| Crystal | Symmetry | Case | Functional | Remark | Result | expt. |
|---|---|---|---|---|---|---|
| Sn4ZnMgO10 | Amm2 | - | HSE06@PBE | - | theoretical band gap Eg 3.1 eV | - |
| Sn3CdPb2Te6 | P4/mmm | +1% uniaxial deformation along [110], cell otherwise fixed | HSE06 | - | theoretical band gap Eg 0.0 eV | - |
| AlGaIn2N4 | P3m1 | - | PBE | - | volume 14 Å³ per atom | - |
| Eu2PtAu | Fm-3m | +2.4% biaxial strain in the (001) plane, other dimensions held | PBEsol | doubtful | mean density of states in a window of roughly ±0.2 eV centred on EF 1.657 states/eV per atom; spin polarization around the Fermi energy 71.02 % | - |
| Al6PAs2Sb3 | P3m1 | +1.5% equibiaxial strain in (0001) | LDA | - | theoretical band gap Eg 0.5 eV | - |
| thortveitite-type cadmium diarsenate | C2/m | - | PBE | - | mean distance d_avg of the 4 nearest atoms from the As site 1.712 Å | - |
| Si3CGe2 | Cm | +1% equibiaxial strain in (010) | GFN1-xTB (tight binding) | - | mean density of states in a window of roughly ±0.4 eV centred on EF 0.137 states/eV per atom; strain energy 2.313 meV atom⁻¹; ⟨σ∥⟩ (tension positive) 1.974 GPa | - |
| cubic tetranickel nitride | - | - | r2SCAN | - | magnetic moment 0.4 Bohr magnetons per atom | - |
| TaMnP2 | P-3m1 | - | PW91 | doubtful: it includes the strain energy of another functional's geometry | formation enthalpy -0.7 eV per atom | - |
| argutite (germanium oxide) | - | starting from the rutile prototype | PBE+D3 | doubtful: it includes the strain energy of another functional's geometry | formation enthalpy -1.7 eV per atom | formation enthalpy = -138.6 kcal/mol (tetragonal, 298 K) |
| Zr2HgCdS6 | R32 | +1.6% equibiaxial strain in (0001) | r2SCAN | - | theoretical minimum vertical band gap 1.373 eV | - |
| Ti2PdZn | P4/mmm | -2% biaxial strain in the (001) plane | AM05 | - | mean density of states in a window of roughly ±0.2 eV centred on EF 1.048 states/eV per atom; average Fermi velocity 2.503 10⁵ m/s | - |
| Ge2CO6 | C222 | - | r2SCAN | - | me* 0.48 m_e | - |
| antimony(III) selenide | - | 2D form, +4% uniaxial strain along the shortest lattice vector | PET-MAD-S 1.6+D3(BJ) (machine-learned potential) | - | strain energy 7.453 meV atom⁻¹; uniaxial stress (tension positive) 1.531 N/m | - |
| SiSn | Pmma | - | WC | - | volume 27 Å³ per atom | - |
| SnTlCsF6 | P3m1 | - | PBE | - | formation enthalpy -2.5 eV per atom | - |